Calculated properties

InAlGa2Sb4 (space group Cm, #8) / PBE / calculated E_gap 0.00 eV